compound & space group & theory & result & experiment \\
\hline
barium metatantalate & P$\bar{3}$1m & r²SCAN & computed electronic band gap 4.86 eV & BaTa2O6 (orthorhombic): band gap = 4.1 eV \\
Ir3 Mg2 Zr1 & Cmmm & r²SCAN & atomic volume 15.8 Å³ per atom & - \\
Ge1 Hg2 P4 Si1 & I$\bar{4}$ & r²SCAN & calculated density 5.97 g/cc; decomposition energy ΔE$_{d}$ (compound minus competing phases) 4 meV per atom; cohesive energy of the solid 2.94 eV/atom & - \\
Fe2 Pt1 (110) & I4/mmm & r²SCAN & workfunction 4.83 eV & - \\